[r2SCAN+rVV10//rev-vdW-DF2] the reaction tmm* + O* → CH2C(CH)CH2* + OH* on Mo(111), tmm: trimethylenemethane (remark: the same calculation in rev-vdW-DF2 missed its lab check): E_TS − E_IS, with the reactants adsorbed separately as the initial state = 1.18 eV
[r2SCAN+rVV10//rev-vdW-DF2] CHCHCCH* + O* -> CHCHCC* + OH* on Ru (10-15) (remark: the same calculation in rev-vdW-DF2 missed its lab check): E_TS − E_IS, with the reactants adsorbed separately as the initial state = 1.46 eV